{"compound": "Tl3TeO3F3", "space_group": "Cm", "method": "r2SCAN", "volume [Å³ per atom]": 19}
{"compound": "Cu2SiTe2Se(100) surface", "space_group": "Cmc21", "method": "r2SCAN+rVV10", "surface energy [J/m²]": 0.3}
{"compound": "Mg63Zn8GeN48", "space_group": "P3", "method": "r2SCAN", "formation energy [eV per atom]": -0.8}
{"compound": "K2TiCl4", "space_group": "Pbam", "method": "r2SCAN+U", "density [g/cm³]": 2.30, "energy above competing phases [meV/atom]": 7}